Calculated properties

rhombohedral ScInTe$_{3}$ (No. 160)
functional: r2SCAN+rVV10
volume per atom: 33.0 Å³/atom

olivine MgNiSiO$_{4}$
functional: r2SCAN+U
volume per atom: 10.3 Å³/atom